First-principles data

Sn2Bi4TeSe (R3m) by r2SCAN+rVV10 → net magnetic moment μ 0.00 μ_B/atom
Si: the Si(001) surface with 2 Cl and 2 H added, structure d052fe by r²SCAN → energy relative to the starting structure -1.89 eV
SmNi4Sb (Cmmm) by r²SCAN (remark: 4f moments left out; the magnetic order is undecided) → largest local moment 0.14 μB, volume magnetization μ0M 0.06 T, absolute spin polarisation at the Fermi level 4 %, energetic preference for ferromagnetism over the lowest-lying alternative ordering 0.0 meV per magnetic atom
Th2CTeSe (#156) by r2SCAN+D4 → mean atomic volume 28.6 A^3/atom